Calculated properties

AsGePd₅ in P4/mmm was studied in DFT-r2SCAN, where its imaginary part of the interband dielectric function at 0.5 eV equals 32, its imaginary part of the interband dielectric function at 0.75 eV equals 35, its imaginary part of the interband dielectric function at 1 eV equals 40, its imaginary part of the interband dielectric function at 1.25 eV equals 31, its imaginary part of the interband dielectric function at 1.5 eV equals 34 and its imaginary part of the interband dielectric function at 2 eV equals 30.

Within DFT-r2SCAN, BeO (beryllium oxide) in P6₃/m is found to have an E above hull of 72 meV per atom, a cohesive energy of the solid of 6.23 eV per atom and a mass density of 2.57 g/cm3. When BeO (P63mc) is measured, the cohesive energy is 280.55 kcal/mol (single crystal, atomization enthalpy at 298.15 K) and the density is 3.01 g/cm³ (theoretical density).

Within DFT-r2SCAN, AcPtPuO6 in P-31c is found to have a magnitude of m_s(Pu) with SOC of 2.69 μB and a total spin magnetic moment with spin-orbit coupling of 2.87 μB per formula unit.

Within DFT-r2SCAN, K₂RaF₄ (potassium radium fluoride) in I4₁/amd is found to have a volume per atom of 20.2 A^3/atom.

Sc₆Se₃Te in P2₁/m was studied in DFT-r2SCAN, where its formation energy per atom equals -1.29 eV per atom.

BaZr₂F₁₀ (barium zirconium fluoride) in C2/c was studied in r2SCAN shifted to the HSE06 gap, where its index of refraction at 8° to the a-axis for a wavelength of 589 nm equals 1.51, its RI at 589 nm (along b) equals 1.53 and its refractive index at 589 nm nearly normal to the ab plane equals 1.53.

Within r2SCAN+rVV10, CsAgPuSe₃ (cesium silver plutonium selenide) in Cmcm is found to have an average Bader volume of Cs of 37.0 Å^3, an average Bader volume of Ag of 20.6 Å^3, an average Bader volume of Pu of 20.0 Å^3 and an average Bader volume of Se of 33.9 Å^3.

Within DFT-r2SCAN, La2NpO6 in C2/m is found to have a net magnetization of 0.11 μB per atom.

Within DFT-r2SCAN, Sr₂ZnSn₂ intermetallic in C2/m is found to have a Sr 4d partial density of states at the Fermi level per eV per Sr atom of 0.083, a Zn 3d partial density of states at the Fermi level per eV per Zn atom of 0.002, a Sn 5s partial density of states at the Fermi level per eV per Sn atom of 0.012 and a Sn 5p partial density of states at the Fermi level per eV per Sn atom of 0.080.

Within r2SCAN + spin-orbit coupling, YMnSi (yttrium manganese silicide) in P4/nmm is found to have an anisotropy constant K of 0.33 MJ/m³ and a magnetocrystalline anisotropy (MCA) of 0.12 meV per magnetic atom.

AsCa₂P in P-6m2 was studied in r2SCAN+rVV10 shifted to the HSE06 gap, where its theoretical absorption edge offset above E_g equals 1.59 eV, its energy at which direct absorption first reaches 10 per micrometre equals 2.44 eV, its α at 589 nm (direct transitions only) equals 0.73 per μm and its ideal solar cell efficiency for a 0.5 μm thick absorber with direct absorption only equals 4.0 %.

BCrNa₃O₇P in P2₁/m was studied in DFT-HSE06, where its theoretical E_g (direct) equals 5.17 eV.